Calculated properties

| Formula | Space group | Case | Method | Remark | Result |
|---|---|---|---|---|---|
| wurtzite Al$_{0.75}$Sc$_{0.25}$N:Hf with 6.25% cation-site substitution and 2.08% of cation sites vacant for charge compensation | - | (0001) film at 0% biaxial strain, one quasi-random Al32Sc12Hf3N48 cell, single domain | r²SCAN+rVV10 | not checked against measurements | elastic stiffness constant C$_{11}$ 306 GPa; elastic stiffness constant C$_{12}$ 154 GPa; elastic stiffness constant C$_{13}$ 128 GPa; elastic stiffness constant C$_{33}$ 219 GPa; elastic stiffness constant C$_{44}$ 107 GPa |
| atomic O adlayer on Si-terminated NbSi$_2$(10-12) | - | 1.53 nm² cell | RPBE//rev-vdW-DF2 | not checked against measurements; the surface itself rearranges | average formation energy per adsorbate at a coverage of 2.0 nm⁻², relative to gas-phase O$_2$ -3.32 eV; average formation energy per adsorbate at a coverage of 5.9 nm⁻², relative to gas-phase O$_2$ -3.27 eV; average formation energy per adsorbate at a coverage of 7.8 nm⁻², relative to gas-phase O$_2$ -3.25 eV; average formation energy per adsorbate at a coverage of 11.7 nm⁻², relative to gas-phase O$_2$ -3.25 eV; average formation energy per adsorbate at a coverage of 13.7 nm⁻², relative to gas-phase O$_2$ -3.25 eV; average formation energy per adsorbate at a coverage of 15.6 nm⁻², relative to gas-phase O$_2$ -3.21 eV |
| TaN | No. 189 | H bound to the N vacancy, H next to 5 Ta and 2 N | PBEsol on rescaled r²SCAN geometries | not checked against measurements | interstitial H–vacancy binding energy without zero-point correction (positive = attractive) 0.76 eV; H–vacancy binding energy (relative to interstitial H, positive for attraction, with r2SCAN ZPE correction) 0.82 eV |
| (101) surface of α-cristobalite SiO$_2$ with a single-silanol density of 4.9 nm⁻² | - | Hf atom (in H3HfO3; bonded to 3 O, and to 2 O of the surface) of the adsorbed product of the step O-HfCl(OH)2* + H2O → O-Hf(OH)3* + HCl (earlier: HfCl4 binds at O-H and loses Cl as HCl, then H2O replaces the grafted group's Cl with OH, releasing HCl (twice)), coverage 0.61 per nm² | r²SCAN+rVV10 | the product may have lower forms | min. Hf-O bond distance 1.91 Å; Hf-O bond length (max) 2.03 Å; closest Hf–O contact distance to the surface 1.94 Å; distance from Hf to the farthest surface O atom bonded to it 2.36 Å; vertical position with respect to the top non-H surface atom prior to adsorption 1.2 Å |
| Cu$_2$O(100) slab with 5.6 bridge-bonded OH per nm² (native Cu oxide model) | - | reaction C6H11O* + H2 → C6H12O + H* at a full inhibitor layer of 3-hexyne (bound by hexyne + H* → C6H11*; 2.8 per nm²), 1.43 nm² cell, gas at 10 Pa | transition-state theory on r²SCAN+rVV10 | this method missed its lab check on layers' densities and losses; an unconfirmed saddle; with estimated vibrations | Arrhenius parameter E$_a$ for the rate constant from the adsorbed state at 250 °C 0.98 eV; log10 of the frequency factor for reaction of the adsorbed molecule in s⁻¹ at 250 °C 11.8; log10 of the first-order rate constant for reaction of the adsorbed species, in s⁻¹, at 250 °C 2.4; log10 of the reaction probability per impingement at T = 250 °C -11.3 |
| gas-phase reaction TiEt2 → TiEt + Et | - | - | CCSD(T)//PBE0-D3(BJ) | a ground state's spin is unsure | bond-breaking enthalpy at 298 K 259.8 kJ/mol |
| gaseous CF3C(O)CF2 | - | - | ωB97M-V//ωB97X-D3(BJ) | not checked against measurements | adiabatic electron affinity E$_{ea}$ 2.34 eV |
| isolated W adatom on Ru(0001) with 25% Mn in the top layer | - | - | DFT-PBEsol | not checked against measurements; the added element's arrangement is assumed | E$_a$ for hopping along the fast-diffusion direction 0.896 eV |
| gaseous WO(NMe2) | - | name: (dimethylamido)oxotungsten | ωB97M-V//ωB97X-D3(BJ) | not checked against measurements; a ground state's spin is unsure | adiabatic electron affinity E$_{ea}$ 1.25 eV; anion vertical detachment energy 1.33 eV |
| polar orthorhombic (Pca21) HfO2 with Ca on 6.25% of the cation sites and Mo on 6.25% of the cation sites | - | stress-free, one quasi-random Hf28Ca2Mo2O64 cell, uniform polarization reversal through the tetragonal structure | HSE06 on r²SCAN+rVV10 geometries | - | theoretical bandgap (at the transition state) 3.44 eV |
| clean Si(001)-(2×1) with one subsurface As atom just below the reaction site | - | reaction PH3(g) → PH2* + H* (dissociative adsorption) at the two atoms of one dimer (bare Si and bare Si), 2.36 nm² cell | r²SCAN+rVV10 | not checked against measurements | reactant adsorption energy (negative if bound) -1.25 eV; ΔE$_{rxn}$ from the separated reactants to the product -2.19 eV |
| ZrSi2 | Cmcm | r2SCAN structure, axes c < a < b | hybrid DFT (HSE06) | - | specific Sharvin conductance, (001) plane 0.372 ×10¹⁵ S/m²; specific Sharvin conductance, (100) plane 0.330 ×10¹⁵ S/m²; specific Sharvin conductance, (010) plane 0.205 ×10¹⁵ S/m²; specific Sharvin conductance, (110) plane 0.326 ×10¹⁵ S/m²; specific Sharvin conductance, (101) plane 0.344 ×10¹⁵ S/m²; specific Sharvin conductance, (011) plane 0.367 ×10¹⁵ S/m² |